| Crystal | Space group | Case | Theory | Remark | Result |
|---|---|---|---|---|---|
| amorphous indium gallium zinc oxide with an atomic ratio of In:Ga:Zn = 3:1:2 | - | O atom (bonded to 1 Ga and 3 Zn; to 1 Ga and 2 Zn without the defect; 3.69 Å from the defect) at an O vacancy holding one H (charge +1; as H on metal; the missing O was bonded to 1 In and 3 Zn; nearest metals Zn at 2.0 Å, In at 2.1 Å, Zn at 2.4 Å, Zn at 2.5 Å and Zn at 3.4 Å) | r2SCAN | such values missed their lab check; a learned potential made the glass | ¹⁷O C_Q 5.09 MHz; electric-field-gradient (EFG) asymmetry η 0.26 |
| SiC | F-43m, No. 216 | substitutional P on the Si sublattice at an anti-phase boundary on (110), with an in-plane translation away from the ideal structure, q = +1 | r2SCAN | - | nearest-neighbor distance of P on the site nearest the fault plane 1.809 angstrom; distance between P and its closest neighboring atom, far from the fault 1.823 angstrom |
| gas-phase electron–SeO2Cl collision process yielding the SeOCl⁺ fragment ion, a neutral O atom and 2 free electrons | - | - | PBE0-D3(BJ)//ωB97X-D3(BJ) | not checked against measurements | 0 K thermochemical limit for the reaction 12.02 eV |
| Re2Al | I4/mmm | 0.2 at.% excess Re | PBEsol + dilute-defect thermodynamics | the same calculation in r2SCAN missed its lab check on diffusion in compounds; the path's top is no true saddle, so the barrier is a little low | total effective activation energy (vacancy formation plus migration) for diffusion perpendicular to the c axis by Re vacancies at 300 °C 5.25 eV |
| clean (100)-oriented TiN surface | - | reaction [C5H7O2]* + WCl5 → Cl* + [C5H7O2]WCl4* at a full inhibitor layer of acetylacetone (enol) (bound by Hacac → C5H7O2* + ½ H2; 3.4 per nm²), A = 1.78 nm², P = 10 Pa | transition-state theory on optB88-vdW//r2SCAN+rVV10 | not checked against measurements; each molecule is taken to wait as the bound ion; other bonds change too; the adsorbed precursor is ionized, so this holds only at about one per cell; the product can fall back, so it assumes a further step that takes 1 s; with estimated vibrations | common logarithm of the net per-site reaction rate in s⁻¹ at 250 °C, competition from other reactions ignored -11.0; common logarithm of the net per-site reaction rate in s⁻¹ at 400 °C, competition from other reactions ignored -7.9; common logarithm of the net per-site reaction rate in s⁻¹ at 550 °C, competition from other reactions ignored -8.4 |
| SiOCH, modeled as methylated amorphous SiO2 with 2.8 Si-CH3 and 1.4 OH per nm² | - | tetrakis(dimethylamido)molybdenum adsorbed, A = 1.45 nm² per cell | transition-state theory on ωB97M-V//r2SCAN+rVV10 | not checked against measurements; one patch of a glass that a learned potential made; the slab may have a lower form | Arrhenius activation energy for molecular desorption (250 °C) 0.83 eV; log10 of the rate coefficient for molecular desorption in s⁻¹ at 150 °C 8.6; log10 of the rate coefficient for molecular desorption in s⁻¹ at 250 °C 10.5; log10 of the rate coefficient for molecular desorption in s⁻¹ at 350 °C 11.8; log10 of the rate coefficient for molecular desorption in s⁻¹ at 450 °C 12.7 |
| gaseous W(C2Me2)(CO)4 | - | name: (2-butyne)tetracarbonyltungsten | ωB97X-D3(BJ) | - | E_ZPE 3.267 eV |
| a free-standing (111) film of 8 cation layers cut from monoclinic (P21/c) Hf0.5Zr0.5O2 | - | Hf and Zr in alternate planes, bare | r2SCAN+rVV10 | not checked against measurements | specific surface energy (mean of both faces) 1.64 J m-2; ΔE vs. bulk monoclinic (P21/c) 314.2 meV per cation; size of the vacuum-level shift from one face to the other 0.02 eV |
| AlSc | Pm-3m, No. 221 | vacant Al site | r2SCAN | - | relaxation volume V_rel calculated with a supercell of 108 lattice sites -3.0 Å^3 |
| beta-Si3N4 | P63/m, No. 176 | substitutional Ta on the Si site, defect charge +1, concentration 1e20 cm⁻³, carrier-phonon scattering not included | PBEsol (partly with r2SCAN force constants) + T-matrix and Boltzmann transport | the same calculation in r2SCAN missed its lab check on dopants that give free carriers; the defect's scattering is probably a little low; this method makes the pure crystal's conductivity far too high | lattice thermal conductivity perpendicular to the c axis at 300 K 38.5 W/m-K; lattice thermal conductivity along the c axis at 300 K 75.3 W/m-K |
| zincblende Si0.5Ge0.5 | - | substitutional Re on the Si site, chemically ordered alloy, total spin moment of 2 μ_B in the +1 charge state and 1 μ_B in the 0 charge state | r2SCAN + one-dimensional multiphonon theory with HSE06 coupling | one charge would lose its carrier to a band; other routes probably dominate; depends on where the coupling is taken; such values missed their lab check badly, and real capture can be far faster | direct MPE hole capture cross section at 300 K (initial charge 0) 1.9e-22 cm² |
| gas-phase reaction TeH(NiPr2) → Te + HNiPr2 | - | - | r2SCAN-D4//PBE0-D3(BJ) | not checked against measurements; the products need a change of spin | ΔH‡_298K for a single step 119.1 kJ/mol |
| initially clean NiSi(010) (Pnma setting, b the shortest axis) after adsorption of 3.5 H/nm² | - | removal of one surface atom as SiH4(g), surface area of 1.13 nm² per cell | rev-vdW-DF2//r2SCAN+rVV10 | not checked against measurements; an upper bound; the starting surface has a lower form | ΔE_rem (minimum over sites found, any ligands supplied by the surface) 3.43 eV |
| CoSi | P213, No. 198 | Co on the Si site | PBEsol + dilute-defect thermodynamics | not checked against measurements | apparent activation energy of defect formation at 300 °C in the perfectly stoichiometric compound 1.35 eV; effective formation energy at 300 °C with 0.2 at.% excess Co 0.00 eV; effective formation energy at 300 °C with 0.2 at.% excess Si 4.05 eV |
| Y11Ni4In9 | Cmmm | r2SCAN structure, axes c < a < b | r2SCAN + Boltzmann transport with a constant mean free path | this method missed its lab check; the mean Hall coefficient's sign depends on the scattering that is assumed; the bands' parts of the mean Hall coefficient nearly cancel, so unequal scattering could change even its sign; so anisotropic that a polycrystal's value can lie far from the mean | ordinary Hall coefficient for B ∥ a and ω_cτ ≪ 1 at 295 K (R_H < 0 for electrons) -4.92 ×10⁻¹⁰ m³/C; ordinary low-field Hall coefficient R_H for B ∥ b at 295 K (negative for electrons) -3.82 ×10⁻¹⁰ m³/C; low-field ordinary R_H (295 K, H ∥ c) 19.1 ×10⁻¹⁰ m³/C; directional mean of the ordinary Hall coefficient for ω_cτ ≪ 1 at 295 K (R_H < 0 for electrons) 3.45 ×10⁻¹⁰ m³/C |
| SiI3* on Mo(110) | - | - | r2SCAN+rVV10//rev-vdW-DF2 | the same calculation in rev-vdW-DF2 missed its lab check; some starts fell apart, so it may be short-lived | formation energy relative to HI(g), SiH4(g) and H2(g) -4.78 eV |
| amorphous Al2O3 with 7.2 OH per nm² | - | inhibitor layer of (diethylamino)trimethylsilane (bound by SiMe3(NEt2) + H* → SiC3H9* + C4H11N), 1.11 nm² cell | optB88-vdW//r2SCAN+rVV10 | r2SCAN+rVV10 missed its lab check on layers' densities and losses; one patch of a glass that a learned potential made; the slab has a lower form; this layer may not form | coverage at saturation, defined by site exhaustion or by further molecules gaining over 0.5 eV less than the first 2.7 molecules per nm² |
| InGaZnO4 (amorphous, low density, 4.75 g/cm³) | - | Ga atom (bonded to 4 O; 3.67 Å from the defect) (the higher in coupling of 2 such) at an O vacancy holding one H (charge +1; as H on metal; the missing O was bonded to 2 In, 1 Ga and 1 Zn; nearest metals Ga at 2.0 Å, In at 2.0 Å, In at 2.5 Å, Zn at 2.8 Å and Zn at 3.5 Å) | LAK on r2SCAN geometries | such values missed their lab check; a learned potential made the glass | ⁷¹Ga C_Q 21.0 MHz |
| gaseous Al(EtCp)Cl2 | - | - | ωB97X-D3(BJ) | - | permanent electric dipole moment (μ) 4.37 D |
| amorphous WO3 with 4.1 OH/nm² (model of the native oxide on W) | - | reaction C2H5O* → C2H4O + H* at a full inhibitor layer of ethanol (bound by EtOH + OH* → C2H5O* + H2O; 3.4 per nm²), A = 1.46 nm² per cell | transition-state theory on optB88-vdW//r2SCAN+rVV10 | r2SCAN+rVV10 missed its lab check on layers' densities and losses; may be too low, as electrons probably enter the slab's coarsely sampled conduction band; one patch of a glass that a learned potential made; with estimated vibrations | 250 °C rate constant in the forward direction, as log10(k/s⁻¹) -7.1 |
| inward diffusion of H at the Cu(111) surface | - | 2.0 H atoms/nm², from its most stable site on the surface to that up to 2.15 Å deep, no tunneling | BEEF-vdW + harmonic transition-state theory on rescaled rev-vdW-DF2 geometries and vibrations | - | log₁₀(k/s⁻¹) at 200 °C 5.3; log₁₀(k/s⁻¹) at 300 °C 6.7; log₁₀(k/s⁻¹) at 400 °C 7.7 |
| silicon-rich hydrogenated amorphous silicon nitride (SiN:H) with 13% H (modelled as Si52N56H16) | - | reaction Si-N + H2O → Si-OH + H-N of one molecule with one Si-N bond, at one 1.71 Å bond picked as typical, with the attacked Si bonded to 4 N, and the leaving N to 3 Si at angles of 105° and 117° to the bond | transition-state theory on r2SCAN+rVV10 | not checked against measurements; the glass is a bond-switching model; the attacked bond doesn't fully break; no tunnelling or back reaction | lg A at 25 °C (prefactor A in s⁻¹, incl. ZPVE contribution) 13.0; common logarithm of the rate constant in s⁻¹ at T = 400 °C, given a molecule neighboring the bond -2.1; log10 of the rate in s⁻¹, normalized per bond, at the equilibrium gas loading for 1 bar and 400 °C -5.7; lg A at 400 °C (prefactor A in s⁻¹, incl. ZPVE contribution) 12.1; common logarithm of the rate constant in s⁻¹ at T = 900 °C, given a molecule neighboring the bond 3.6; log10 of the rate in s⁻¹, normalized per bond, at the equilibrium gas loading for 1 bar and 900 °C -1.1 |
| neutral I atom interacting with a neutral Hf atom in vacuum | - | lowest electronic state found, unrestricted calculation | scalar-relativistic r2SCAN | spin-contaminated, so the true ground state's may differ | net unpaired electron count at an internuclear distance of 0.4 Å 1; net unpaired electron count at an internuclear distance of 0.45 Å 1 |
| HNMe2 adsorbed on hydroxylated monoclinic HfO2(-111), with 2.3 terminal OH, 2.3 bridging OH and 2.3 H2O per nm² | - | molecular adsorption, coverage 0.76 nm⁻² | ωB97M-V//r2SCAN+rVV10 | not checked against measurements | adsorption energy, defined as E(adsorbate/surface) − E(surface) − E(free adsorbate) -1.31 eV |